## La6SbAs2Se3 (space group C2/m, No. 12)
r²SCAN+rVV10 results
number of 5d electrons per lanthanum atom in filled states: 2.0
number of 4f electrons per lanthanum atom in filled states: 0.2
EF-referenced center of mass of the occupied La 4f partial DOS: -2.27 eV
number of 5s electrons per antimony atom in filled states: 1.4
EF-referenced center of mass of the occupied Sb 5s partial DOS: -9.25 eV
number of 5p electrons per antimony atom in filled states: 3.6

## Sm3CuGeS7 (space group P63, No. 173)
r2SCAN results
average partial charge on samarium by Bader partitioning: 1.97 e
average partial charge on copper by Bader partitioning: 0.39 e
average partial charge on germanium by Bader partitioning: 1.44 e
average partial charge on sulfur by Bader partitioning: -1.10 e

## potassium copper oxide K3Cu2O4 (space group Cmcm, No. 63)
r2SCAN results
electron effective mass m*: 2.00 m₀

## Rh2PtZn3 (space group P4/mmm)
r2SCAN results
plasma frequency ωp: 5.97 eV
rms band velocity at the Fermi level: 7.49 ×10⁵ m/s
ρ·λ: 10.9 ×10⁻¹⁶ Ω m²
minimum unscreened plasma frequency: 5.20 eV
maximum plasma frequency: 6.32 eV
ρ0λ along the best axis: 9.71 ×10⁻¹⁶ Ω m²

## rubidium thallium neptunium oxide Rb2TlNpO6 (space group I4/mmm, No. 139)
r2SCAN results
avg. Bader vol. (Rb): 23.3 Å³
avg. Bader vol. (Tl): 17.0 Å³
avg. Bader vol. (Np): 13.1 Å³
avg. Bader vol. (O): 14.9 Å³

## UAsSe4 (space group P2/m, No. 10)
r²SCAN+rVV10 results
electron effective mass along b: 3.1 m₀
electron m* at 3° relative to the c axis: 3.2 m₀

## rubidium titanium selenide RbTi5Se8 (space group C2/m, No. 12)
r2SCAN results
dNN(Ti–Se): 2.51 Å
dNN(Rb–Se): 3.54 Å

## Th5GeSe4 (space group Immm, No. 71)
r²SCAN+rVV10 results
average partial charge on thorium by Bader partitioning: 1.70 e
average partial charge on germanium by Bader partitioning: -1.98 e
average partial charge on selenium by Bader partitioning: -1.63 e